At the PBEsol level, Zn substituting for Fe (next to 6 Al and 2 Ga) in Fe4GaAl3 (Pmmm) (12.5% Zn) shows a near-Fermi-level density of states (DOS, window half-width ≈ 0.4 eV) of 0.963 states/eV per atom, a spin polarization near the Fermi level of -35.40 %, a net magnetic moment of the simulation cell (spin only) of 2.719 Bohr magnetons and a max. atomic spin moment ms of 0.738 Bohr magnetons.
At the HSEsol level, a (001) film of MnSi2 (about 15 Å thick, with Ge for the outermost Si) shows a magnetic moment per atom of 0.56 μ_B/atom.